Computed values

Formula	System	Method	Remark	Mean phonon-defect scattering rate from the force-constant change alone (2 THz) [ns⁻¹]	Mean phonon-defect scattering rate from the force-constant change alone (3 THz) [ns⁻¹]	Mean phonon-defect scattering rate from the force-constant change alone (4 THz) [ns⁻¹]	Mean phonon-defect scattering rate from the force-constant change alone (6 THz) [ns⁻¹]	Mean phonon-defect scattering rate from the force-constant change alone (8 THz) [ns⁻¹]	Mean phonon-defect scattering rate from the force-constant change alone (12 THz) [ns⁻¹]
4H-SiC	Au_{Si}, 4H, Si(h) site, neutral charge state, 3 unpaired electrons, defect concentration 1×10²⁰ cm⁻³	PBEsol (partly with r²SCAN force constants) + T-matrix and Boltzmann transport	the same calculation in r2SCAN missed its lab check; leaves out scattering by the defect's spin or reorientation; from a small supercell, whose images affect the defect strongly	0.14	0.80	3.2	64	120	85